DFT results

| Crystal | Case | Method | Remark | Result |
|---|---|---|---|---|
| gaseous SnCl3(OH) | name: trichloro(hydroxo)tin | PBE0-D3(BJ)//ωB97X-D3(BJ) | not checked against measurements | IP_vert 11.52 eV; adiabatic ionization potential 10.88 eV; VEA 1.06 eV; adiabatic electron affinity (AEA) 2.29 eV; E(neutral) − E(anion) at the anion's equilibrium geometry 3.64 eV |
| gaseous IrO2(OH) | name: hydroxodioxoiridium | r2SCAN-D4//ωB97X-D3(BJ) | not checked against measurements; the double hybrid and the other functionals disagree | IP_vert 10.36 eV; adiabatic ionization potential 10.00 eV |
| gaseous InH(OH2) | name: aquahydridoindium | PBE0-D3(BJ)//ωB97X-D3(BJ) | not checked against measurements | IP_vert 7.57 eV; adiabatic ionization potential 7.14 eV; adiabatic electron affinity for forming the anion as weakly bound fragments 0.55 eV; VDE of the anion (dissociated into weakly bound fragments) 0.76 eV |
| gaseous InMe(nBu) | name: butyl(methyl)indium | r2SCAN-D4//ωB97X-D3(BJ) | not checked against measurements | IP_vert 6.56 eV; adiabatic ionization potential 5.57 eV; VEA 0.70 eV; adiabatic electron affinity (AEA) 1.20 eV; E(neutral) − E(anion) at the anion's equilibrium geometry 1.37 eV |
| gaseous BF2Cl | name: chlorodifluoroborane | ωB97M-V//ωB97X-D3(BJ) | - | IP_vert 12.87 eV; adiabatic ionization potential 12.45 eV |
| gaseous NbH2 | name: niobium dihydride | ωB97M-V//ωB97X-D3(BJ) | not checked against measurements; not a one-electron transition, so may not be a spectrum's first strong band | IP_vert 7.53 eV |
| gaseous GeCl3(NMe2) | name: trichloro(dimethylamino)germane | ωB97M-V//ωB97X-D3(BJ) | not checked against measurements | IP_vert 9.18 eV; adiabatic ionization potential 8.46 eV; adiabatic electron affinity (AEA) 1.40 eV; E(neutral) − E(anion) at the anion's equilibrium geometry 3.11 eV |
| gaseous O3 | name: ozone | B2GP-PLYP-D3(BJ)//ωB97X-D3(BJ) | - | IP_vert 12.69 eV; adiabatic electron affinity (AEA) 2.74 eV |
| gaseous Zr(NMe2)3 | name: tris(dimethylamido)zirconium | ωB97M-V//ωB97X-D3(BJ) | not checked against measurements | IP_vert 5.27 eV; adiabatic ionization potential 5.17 eV |
| gaseous SiClBrI | name: bromochloroiodosilyl radical | PBE0-D3(BJ)//ωB97X-D3(BJ) | not checked against measurements | IP_vert 8.58 eV; VEA 2.07 eV; adiabatic electron affinity (AEA) 2.99 eV; E(neutral) − E(anion) at the anion's equilibrium geometry 3.61 eV |
| gaseous RuBr2(CO)3 | name: dibromotricarbonylruthenium | PBE0-D3(BJ)//ωB97X-D3(BJ) | not checked against measurements | IP_vert 9.15 eV; adiabatic ionization potential 8.81 eV; VEA 2.41 eV; adiabatic electron affinity (AEA) 2.87 eV; E(neutral) − E(anion) at the anion's equilibrium geometry 3.21 eV |
| gaseous PH2(OiPr) | name: isopropoxyphosphine | CCSD(T)//ωB97X-D3(BJ) | not checked against measurements | IP_vert 9.77 eV; adiabatic ionization potential 8.63 eV |
| gaseous AlH(SMe) | name: hydrido(methanethiolato)aluminium | r2SCAN-D4//ωB97X-D3(BJ) | not checked against measurements | IP_vert 7.80 eV; adiabatic ionization potential 7.05 eV; VEA 0.94 eV; adiabatic electron affinity (AEA) 1.35 eV; E(neutral) − E(anion) at the anion's equilibrium geometry 1.63 eV |
| gaseous AlF2Cl | name: chlorodifluoroaluminium | ωB97M-V//ωB97X-D3(BJ) | - | IP_vert 12.82 eV; adiabatic ionization potential 12.20 eV |
| gaseous Hf(NMe2) | name: (dimethylamido)hafnium | PBE0-D3(BJ)//ωB97X-D3(BJ) | not checked against measurements | IP_vert 6.00 eV; adiabatic ionization potential 5.90 eV |
| gaseous SiMe2(SH) | name: dimethyl(sulfanyl)silicon | PBE0-D3(BJ)//ωB97X-D3(BJ) | not checked against measurements | IP_vert 7.40 eV; adiabatic ionization potential 6.33 eV; VEA 0.52 eV; adiabatic electron affinity (AEA) 1.26 eV; E(neutral) − E(anion) at the anion's equilibrium geometry 1.99 eV |
| gaseous SnH2(NH3) | name: amminedihydridotin | PBE0-D3(BJ)//ωB97X-D3(BJ) | not checked against measurements | IP_vert 7.67 eV; adiabatic ionization potential 7.23 eV; adiabatic electron affinity for forming the anion as weakly bound fragments 0.63 eV; VDE of the anion (dissociated into weakly bound fragments) 1.44 eV |
| gaseous BH2(OH) | name: hydroxyborane | PBE0-D3(BJ)//ωB97X-D3(BJ) | not checked against measurements | IP_vert 11.78 eV; adiabatic ionization potential 10.79 eV |
| gaseous [InCl3]2 | name: indium trichloride dimer | PBE0-D3(BJ)//ωB97X-D3(BJ) | not checked against measurements | IP_vert 11.03 eV; adiabatic ionization potential 10.09 eV; VEA 1.55 eV; adiabatic electron affinity (AEA) 2.80 eV; E(neutral) − E(anion) at the anion's equilibrium geometry 4.41 eV |
| gaseous SiFBr2I | name: dibromofluoroiodosilane | r2SCAN-D4//ωB97X-D3(BJ) | this method's mean absolute error is over its lab check's limit | IP_vert 9.74 eV |
| gaseous Co(allyl)(CO)2 | name: (allyl)dicarbonylcobalt | r2SCAN-D4//ωB97X-D3(BJ) | not checked against measurements; the double hybrid and the other functionals disagree | IP_vert 7.27 eV; adiabatic ionization potential 7.21 eV; adiabatic electron affinity (AEA) 1.06 eV |
| gaseous W(CF3)F5 | name: pentafluoro(trifluoromethyl)tungsten | r2SCAN-D4//ωB97X-D3(BJ) | not checked against measurements | IP_vert 11.68 eV; IP_ad (cation rearranges during geometry optimization) 9.55 eV; VEA 2.31 eV; adiabatic electron affinity (AEA) 3.25 eV; E(neutral) − E(anion) at the anion's equilibrium geometry 3.84 eV |
| gaseous TiCpBr2 | name: dibromo(cyclopentadienyl)titanium | ωB97M-V//ωB97X-D3(BJ) | not checked against measurements | IP_vert 7.96 eV; adiabatic ionization potential 7.85 eV; VEA 1.41 eV; adiabatic electron affinity (AEA) 1.78 eV; E(neutral) − E(anion) at the anion's equilibrium geometry 2.01 eV |
| gaseous Sb4 | name: tetraantimony | PBE0-D3(BJ)//ωB97X-D3(BJ) | not checked against measurements | IP_vert 7.98 eV; adiabatic ionization potential 7.60 eV; adiabatic electron affinity (AEA) 0.79 eV; E(neutral) − E(anion) at the anion's equilibrium geometry 1.41 eV |